Simulation summary

IrPtGe$_{2}$ (Pmc2$_{1}$)
functional: DFT (r2SCAN)
density of states at the Fermi level: 0.14 per eV per atom

BaTiSe$_{3}$ (C222$_{1}$)
functional: r2SCAN+rVV10
density of states at the Fermi level: 0.054 per eV per atom

Fe$_{4}$CoRhSi$_{2}$ (P$\bar{4}$m2)
functional: DFT (r2SCAN)
density of states at the Fermi level: 0.45 per eV per atom

Cr$_{3}$Pd$_{12}$Ga (P4/mmm)
functional: DFT (r2SCAN)
density of states at the Fermi level: 1.18 per eV per atom

Mn$_{2}$NiSn$_{3}$ (Cmmm)
functional: DFT (r2SCAN)
density of states at the Fermi level: 0.55 per eV per atom

SrMnFeC$_{2}$ (I$\bar{4}$m2)
functional: DFT (r2SCAN)
density of states at the Fermi level: 0.21 per eV per atom

CeRh$_{2}$B$_{2}$C (I4/mmm)
functional: DFT (r2SCAN)
density of states at the Fermi level: 0.33 per eV per atom

LaCu$_{12}$Be (Fm$\bar{3}$c)
functional: DFT (r2SCAN)
density of states at the Fermi level: 0.36 per eV per atom

Hf$_{4}$Ir$_{7}$Ge$_{6}$ (Im$\bar{3}$m)
functional: DFT (r2SCAN)
density of states at the Fermi level: 0.19 per eV per atom

NaEuPd$_{4}$ (F$\bar{4}$3m)
functional: DFT (r2SCAN)
density of states at the Fermi level: 1.07 per eV per atom

Ca6Mg5Zn (Cmmm)
functional: DFT (r2SCAN)
density of states at the Fermi level: 0.70 per eV per atom

Ti2WGe2 (P4/mbm)
functional: DFT (r2SCAN)
density of states at the Fermi level: 0.31 per eV per atom